Simulation summary

Ti4Rh4Bi3As (#215) by SOGGA → optical extinction coefficient at a wavelength of 193 nm 1.840
cubic KNbO3, +3% strain applied along the [001] axis by r2SCAN (remark: doubtful: two programs disagree under PBEsol) → optical extinction coefficient at a wavelength of 193 nm 0.612